[DFT-PBEsol] tetragonal Ta5Nb4Pt (P4/mmm): bulk modulus = 209 GPa
[DFT-r2SCAN] monoclinic ScIn2Ga2N5 (Cm): bulk modulus = 159 GPa